DFT results

optB88-vdW gives the point defect Ti_Nb in ZrNbRuC (P-6m2) (sublattice concentration 1/8) an average DOS within approximately ±0.4 eV of the Fermi level of 0.619 states/eV per atom.

SCAN+rVV10 gives the point defect Bi_Sb (next to 2 Sb and 4 Sn) in SnSb3 (Pmm2) (sublattice concentration 1/24) (remark: doubtful: the cells may differ in a second way, such as a distortion that only some of them made, so their differences needn't come from the stated change) an average DOS within approximately ±0.4 eV of the Fermi level of 0.470 states/eV per atom.

SCAN+rVV10 predicts that Ti3VC2P2 (P3m1) has an average DOS within approximately ±0.4 eV of the Fermi level of 0.433 states/eV per atom.

DFT (r2SCAN) predicts that the neutral point defect V_Hf (site 5 of 5) in Hf5ZrC3N3 (P3m1) (36-site supercell) has an average DOS within approximately ±0.4 eV of the Fermi level of 0.153 states/eV per atom.

DFT-PBEsol predicts that the point defect Sn_V in tetragonal spinel ZnV2O4 (sublattice concentration 1/8) has an average DOS within approximately ±0.4 eV of the Fermi level of 0.516 states/eV per atom, an electron spin polarization in an energy window around E_F of -4.00 %, a net spin magnetic moment per cell of 1.579 μB and a maximum site-projected spin moment of 1.679 μB.

HSE06+D3(BJ) gives Se substituting for Cl (site 1 of 3) in Ru2Cl5Br (Amm2) (1 in 20) an average DOS within approximately ±0.4 eV of the Fermi level of 0.304 states/eV per atom.

DFT-PBEsol gives the neutral point defect V_Ba (site 1 of 2) in Ba3AlSn2O9 (P-3m1) (30-site supercell) an average DOS within approximately ±0.4 eV of the Fermi level of 0.755 states/eV per atom.

MS-PBEl gives Ti12RuSi23 (P2) an average DOS within approximately ±0.4 eV of the Fermi level of 0.403 states/eV per atom.

DFT (r2SCAN) gives the neutral point defect Sn_Cu (site 1 of 3) in AuCuSn2 (P1) (24-site supercell) an average DOS within approximately ±0.4 eV of the Fermi level of 0.367 states/eV per atom.

HISS predicts that YZr2Pt9 (P4/mmm) has an average DOS within approximately ±0.4 eV of the Fermi level of 0.271 states/eV per atom.

BLYP predicts that the neutral point defect V_Sn (site 5 of 6) in ordered Sn0.6Si0.4 (Cm) (30-site supercell) has an average DOS within approximately ±0.4 eV of the Fermi level of 0.256 states/eV per atom.

r2SCAN+SOC gives Sc substituting for Ca in CaAl4 (I4/mmm) (1 in 9) an average DOS within approximately ±0.4 eV of the Fermi level of 0.360 states/eV per atom.

HSE12s predicts that the neutral point defect Nb_Rh in Nb2Mn3Rh (P63/mmc) (36-site supercell) has an average DOS within approximately ±0.4 eV of the Fermi level of 0.721 states/eV per atom.

DFT (r2SCAN) predicts that NiBi2O6 (P42/mnm) has an average DOS within approximately ±0.4 eV of the Fermi level of 0.337 states/eV per atom and an electron spin polarization in an energy window around E_F of -8.14 %.

BEEF-vdW gives TiTa3Mo4 (P4/mmm) an average DOS within approximately ±0.4 eV of the Fermi level of 1.060 states/eV per atom.

DFT-PBEsol predicts that LaScPd6 (P4/mmm) has an average DOS within approximately ±0.4 eV of the Fermi level of 0.543 states/eV per atom.